adsorbed Pd monomer on clean HfO2(-111) (monoclinic phase), no reaction with the surface by r2SCAN+rVV10 (remark: this method missed its lab check) -> adatom binding energy E_b, free-atom reference (positive = bound) 2.38 eV